Calculated properties

rev-vdW-DF2 predicts that SiHCl3* dissociation into SiHCl2* and Cl* on the Si-terminated (112) surface of tetragonal MoSi2 with 5.6 preadsorbed I atoms per nm² (lateral cell area: 1.24 nm²) (remark: this method missed its lab check on clean surfaces' barriers; the surface itself rearranges; the layer rearranges into a higher form than its reference, and a lower one may exist; the barrier may be too high, as the path starts above the reactants' lowest state; the search may have missed a lower arrangement of the layer) has a reverse activation barrier from the separately adsorbed products of 1.24 eV.

RPBE//rev-vdW-DF2 gives Si2H6* dissociation to 2 SiH3* on Ru(0001) pre-covered with 5.9 Cl atoms/nm² (lateral cell area: 1.02 nm²) (remark: the barrier may be too low, as DFT didn't follow the whole path) a reverse activation barrier from the separately adsorbed products of 1.43 eV and an energy of the transition state relative to the gas-phase reactant of -0.73 eV.

optB88-vdW//rev-vdW-DF2 predicts that the reaction MoOCl4* → MoCl4* + O* on Mo(110) precovered with 10.7 CO per nm² (1.12 nm² cell) (remark: the same calculation in rev-vdW-DF2 missed its lab check on clean surfaces' barriers; it may split as it lands; a ligand has nearly left the adsorbed molecule; the layer rearranges into a higher form than its reference, and a lower one may exist; only an estimate, as no saddle converged) has a reverse activation barrier from the separately adsorbed products of 1.63 eV.